When RuSi (space group Pm-3m) (in shear on (001) along [100], other stresses relaxed) is calculated with r2SCAN (remark: past the first instability in r2SCAN), the min. Ru-Si distance at max. stress (neighbors defined at zero strain) is 2.36 Å, the length of the longest original Ru–Si bond at the stress maximum is 2.87 Å, the shortest Ru–Ru bond length at peak stress among bonds present in the unstrained crystal is 2.94 Å, the length of the longest original Ru–Ru bond at the stress maximum is 3.21 Å, the shortest Si–Si bond length at peak stress among bonds present in the unstrained crystal is 2.94 Å and the length of the longest original Si–Si bond at the stress maximum is 3.21 Å.